Calculated properties

gaseous MgCl(NCO) by PBE0-D3(BJ) => magnitude of the dipole moment 1.35 D, E_HOMO -8.33 eV, calculated HOMO/LUMO gap, ΔEH-L 6.59 eV, zero-point correction 38.9 kJ/mol, standard molar entropy at 298 K 312 J/(mol K), harmonic wavenumber of the strongest infrared band 2364 1/cm
gaseous Pt(NH2NH)(acac), acac: acetylacetonate by ωB97X-D3(BJ) => permanent electric dipole moment (μ) 2.47 D
isolated Be⁰–Ne⁰ atom pair, lowest-energy state found, μ > 0 for Ne(δ+) polarity by scalar-relativistic r2SCAN => dipole moment with the atoms 0.25 Å apart -1.13 D, dipole moment with the atoms 0.3 Å apart -1.30 D, dipole moment with the atoms 0.35 Å apart -1.30 D, dipole moment with the atoms 0.4 Å apart -2.12 D, dipole moment with the atoms 0.45 Å apart 3.56 D, dipole moment with the atoms 0.5 Å apart 3.82 D
gaseous SnH(NH2)2, name: diamidohydridotin by ωB97M-V without VV10//ωB97X-D3(BJ) => magnitude of the dipole moment 1.95 D
gaseous Sc(NH2)2, name: diamidoscandium by ωB97M-V without VV10//ωB97X-D3(BJ) => magnitude of the dipole moment 0.12 D
isolated Sc⁰–Co⁰ atom pair, lowest-energy state found, μ > 0 for Co(δ+) polarity by scalar-relativistic r2SCAN => dipole moment with the atoms 0.5 Å apart -4.46 D, dipole moment with the atoms 0.6 Å apart 2.47 D, dipole moment with the atoms 0.7 Å apart -1.03 D, dipole moment with the atoms 0.8 Å apart -2.46 D, dipole moment with the atoms 0.9 Å apart -3.18 D, dipole moment with the atoms 1 Å apart -3.50 D
an isolated pair of neutral Sc and Rb atoms, lowest electronic state found, positive if the Rb end is positive by scalar-relativistic r2SCAN => dipole moment with the atoms 0.25 Å apart 1.57 D, dipole moment with the atoms 0.3 Å apart 1.73 D, dipole moment with the atoms 0.35 Å apart 2.01 D, dipole moment with the atoms 0.4 Å apart 1.36 D, dipole moment with the atoms 0.45 Å apart 1.62 D, dipole moment with the atoms 0.5 Å apart 1.98 D
isolated V⁰–In⁰ atom pair, lowest-energy state found, μ > 0 for In(δ+) polarity by scalar-relativistic r2SCAN => dipole moment with the atoms 2 Å apart -1.36 D, dipole moment with the atoms 2.2 Å apart -1.66 D, dipole moment with the atoms 2.4 Å apart -1.81 D
gaseous IrF6 by PBE0-D3(BJ) => magnitude of the dipole moment 0.00 D, E_HOMO -11.24 eV, calculated HOMO/LUMO gap, ΔEH-L 4.10 eV, zero-point correction 39.3 kJ/mol, standard molar entropy at 298 K 355 J/(mol K), harmonic wavenumber of the strongest infrared band 734 1/cm
gaseous SeOF2, name: difluorooxoselenium by ωB97M-V without VV10//ωB97X-D3(BJ) => magnitude of the dipole moment 2.93 D
gaseous AlCl2(O2CH) by PBE0-D3(BJ) => magnitude of the dipole moment 3.22 D, E_HOMO -9.21 eV, calculated HOMO/LUMO gap, ΔEH-L 7.51 eV, zero-point correction 74.4 kJ/mol, standard molar entropy at 298 K 347 J/(mol K), harmonic wavenumber of the strongest infrared band 1604 1/cm
gaseous CoEt(CO)4 by PBE0-D3(BJ) => magnitude of the dipole moment 0.37 D, E_HOMO -7.38 eV, calculated HOMO/LUMO gap, ΔEH-L 6.49 eV, zero-point correction 262.4 kJ/mol, standard molar entropy at 298 K 465 J/(mol K), harmonic wavenumber of the strongest infrared band 2121 1/cm